DFT results

- Zr4SeS3 (I4mm): r²SCAN computed band gap Eg 0.00 eV